Simulation summary

At the r2SCAN level, Hf2Ni5Cu2 in C2/m shows a spectral reflectance R(λ) at 450 nm of 52 %, a spectral reflectance R(λ) at 550 nm of 59 %, a spectral reflectance R(λ) at 633 nm of 62 % and a spectral reflectance R(λ) at 650 nm of 63 %.
At the r2SCAN level, YbAgSi in #189 shows a spectral reflectance R(λ) at 450 nm of 45 %, a spectral reflectance R(λ) at 550 nm of 43 %, a spectral reflectance R(λ) at 633 nm of 42 % and a spectral reflectance R(λ) at 650 nm of 42 %.
According to r2SCAN, La2IrZn in #11 has a spectral reflectance R(λ) at 450 nm of 44 %, a spectral reflectance R(λ) at 550 nm of 46 %, a spectral reflectance R(λ) at 633 nm of 54 % and a spectral reflectance R(λ) at 650 nm of 55 %.
At the r2SCAN level, Y6Ni2Ag in Immm shows a spectral reflectance R(λ) at 450 nm of 51 %, a spectral reflectance R(λ) at 550 nm of 54 %, a spectral reflectance R(λ) at 633 nm of 58 % and a spectral reflectance R(λ) at 650 nm of 58 %.
At the r2SCAN level, Au2GeSb in R-3m shows a spectral reflectance R(λ) at 450 nm of 81 %, a spectral reflectance R(λ) at 550 nm of 79 %, a spectral reflectance R(λ) at 633 nm of 80 % and a spectral reflectance R(λ) at 650 nm of 80 %.
According to r2SCAN, YCoP in #194 has a spectral reflectance R(λ) at 450 nm of 38 %, a spectral reflectance R(λ) at 550 nm of 57 %, a spectral reflectance R(λ) at 633 nm of 60 % and a spectral reflectance R(λ) at 650 nm of 61 %.
According to r2SCAN, Nb2Fe3Ir in P63/mmc has a spectral reflectance R(λ) at 450 nm of 56 %, a spectral reflectance R(λ) at 550 nm of 60 %, a spectral reflectance R(λ) at 633 nm of 61 % and a spectral reflectance R(λ) at 650 nm of 62 %.
At the r2SCAN level, Ni2PdS4 in #227 shows a spectral reflectance R(λ) at 450 nm of 41 %, a spectral reflectance R(λ) at 550 nm of 56 %, a spectral reflectance R(λ) at 633 nm of 59 % and a spectral reflectance R(λ) at 650 nm of 60 %.
At the r2SCAN level, Mg8In3 in C2/m shows a spectral reflectance R(λ) at 450 nm of 87 %, a spectral reflectance R(λ) at 550 nm of 86 %, a spectral reflectance R(λ) at 633 nm of 85 % and a spectral reflectance R(λ) at 650 nm of 85 %.
At the r2SCAN level, Ag3Au4Al2 in #12 shows a spectral reflectance R(λ) at 450 nm of 63 %, a spectral reflectance R(λ) at 550 nm of 69 %, a spectral reflectance R(λ) at 633 nm of 74 % and a spectral reflectance R(λ) at 650 nm of 75 %.
According to r2SCAN, Rh2IrZn8 in #71 has a spectral reflectance R(λ) at 450 nm of 48 %, a spectral reflectance R(λ) at 550 nm of 52 %, a spectral reflectance R(λ) at 633 nm of 56 % and a spectral reflectance R(λ) at 650 nm of 56 %.
According to r2SCAN, Ti2NbC2 in #15 has a spectral reflectance R(λ) at 450 nm of 43 %, a spectral reflectance R(λ) at 550 nm of 46 %, a spectral reflectance R(λ) at 633 nm of 50 % and a spectral reflectance R(λ) at 650 nm of 51 %.
At the r2SCAN level, Y5NbN6 in #12 shows a spectral reflectance R(λ) at 450 nm of 23 %, a spectral reflectance R(λ) at 550 nm of 11 %, a spectral reflectance R(λ) at 633 nm of 15 % and a spectral reflectance R(λ) at 650 nm of 16 %.
At the r2SCAN level, Ca12Cu6In in #204 shows a spectral reflectance R(λ) at 450 nm of 51 %, a spectral reflectance R(λ) at 550 nm of 66 %, a spectral reflectance R(λ) at 633 nm of 61 % and a spectral reflectance R(λ) at 650 nm of 61 %.
At the r2SCAN level, MoFeSb in #216 shows a spectral reflectance R(λ) at 450 nm of 51 %, a spectral reflectance R(λ) at 550 nm of 51 %, a spectral reflectance R(λ) at 633 nm of 61 % and a spectral reflectance R(λ) at 650 nm of 62 %.
According to r2SCAN, ScMg3Cu8 in #156 has a spectral reflectance R(λ) at 450 nm of 64 %, a spectral reflectance R(λ) at 550 nm of 70 %, a spectral reflectance R(λ) at 633 nm of 69 % and a spectral reflectance R(λ) at 650 nm of 70 %.